Calculated properties

Calculations on Mg2Cd2Zn3Te7 in R3m with GGA-PBE yield a density of 4.919 g/cm³, a mean distance to the nearest neighbour of 2.736 Å, a lattice constant a of 4.521 Å, a lattice constant c of 77.95 Å and a mean distance from the Te site to its 4 nearest neighbours of 2.775 Å.